Calculations on high quartz (silicon(IV) oxide) (biaxial ε_∥ = +1.5%, (101̄0) plane) with Vashishta (force field) yield a wavenumber of the lowest-lying optical phonon at the Brillouin zone centre (negative if imaginary) of -91.59 1/cm.

With PBEsol, we obtain for hexagonal diamond Si (space group P63/mmc) a wavenumber of the lowest-lying optical phonon at the Brillouin zone centre (negative if imaginary) of 93.47 1/cm.

With PET-MAD-S 1.6 (machine-learned potential), we obtain for SnTi₃Se₈ (tin titanium selenide) (space group P4̄) a wavenumber of the lowest-lying optical phonon at the Brillouin zone centre (negative if imaginary) of 40.77 1/cm.

Calculations on Y3Si2F (space group P-4m2) with PET-MAD-S 1.6 (machine-learned potential) yield a wavenumber of the lowest-lying optical phonon at the Brillouin zone centre (negative if imaginary) of 86.70 1/cm.